{"compound": "HgPb3STe3", "space_group": "R3m", "method": "r2SCAN+rVV10", "hole mass (harmonic mean over directions) [m_e]": 0.259}